- V3IrRh2 (space group C2/m): rVV10 electronic DOS in a window of about ±0.2 eV centered on the Fermi energy 1.099 states/eV per atom